DFT results

## amorphous InGaZnO4 (cooled at 270 K/ps), O atom (bonded to 1 In, 1 Ga and 1 Zn; 2.60 Å from the defect) at an O vacancy holding two H (charge 0; as two H on metals; the missing O was bonded to 2 In, 1 Ga and 1 Zn; nearest metals Ga at 1.8 Å, In at 2.2 Å, In at 2.3 Å, Zn at 2.3 Å and In at 3.6 Å)
r²SCAN results
remark: not checked against measurements; a learned potential made the glass; with the core hole its sign may differ
initial-state O 1s core-level binding energy shift relative to the O average in the defect-free film: 0.24 eV
initial-state contribution to the O 1s binding energy shift, referenced to the same atom with no defect present: 0.33 eV